Simulation summary

Crystal  Symmetry  System  Functional  Remark  Result  expt.
potassium copper phosphide K₂CuP  Cmcm, no. 63  -  DFT-HSE06  -  theoretical least direct gap 1.99 eV  -
Ag2BeSnS4  I-42m  -  r2SCAN+rVV10  -  density 4.70 g/cm³; energy above competing phases 51 meV/atom; cohesive energy 3.76 eV/atom  -
orthorhombic perovskite gadolinium orthogallate  -  (100) facet  DFT-r2SCAN  -  surface energy 1.38 J/m2  -
β-bismuth ferrite  -  -  UppASD on a fit to orders in HSE06  -  Néel temperature that the spin dynamics takes 641 K; frequency of the highest magnons at 300 K 14.4 THz; width of the highest magnons' line at 300 K 1.3 THz  -
orthorhombic calcium titanate  -  -  DFT-r2SCAN  -  energy of formation -3.45 eV/atom  formation enthalpy = -1660.6 kJ/mol, or -3.4422 eV/atom (298 K)
Co2AlGe  Fm-3m  -  DFT-r2SCAN  -  largest atomic moment 0.80 μB; magnetisation 0.34 T; size of the spin polarisation at Fermi level 43 %; lead of parallel spins over the best other order 54 meV per magnetic atom  -
strontium bismuth oxide SrBiO₃  P2₁/c, no. 14  -  DFT-HSE06  -  energy of formation -1.79 eV/atom  -
Hf2ZrN4  Cmcm  -  DFT-HSE06  -  energy of formation -1.71 eV/atom  -
SeTe₂  P6₃mc, no. 186  -  vdW-DF-cx  -  density 6.35 g/cm³; energy above competing phases 43 meV/atom  -
MgAu2SnS4  P-42m  (102) surface  DFT-r2SCAN  perhaps lowered by a distortion  surface energy 0.20 J/m2  -
FeNi₈ intermetallic  P3̄1m, no. 162  -  DFT-r2SCAN  -  shear modulus 105 GPa; Young's modulus 271 GPa  -
bismuth iron gallium oxide Bi₂FeGaO₆  R3, no. 146  -  DFT-r2SCAN  -  volume 12.4 Å³/atom  -